underdense amorphous InGaZnO4 of density 4.75 g/cm³, 24 Zn atoms, defect-free quenched configuration #6; r2SCAN meta-GGA (remark: such values missed their lab check; a learned potential made the glass); avg. ⁶⁷Zn QCC magnitude (C_Q, all sites): 27.6 MHz; mean absolute ⁶⁷Zn C_Q of the 4 ZnO3 sites: 49.4 MHz; mean absolute ⁶⁷Zn C_Q of the 18 ZnO4 sites: 23.6 MHz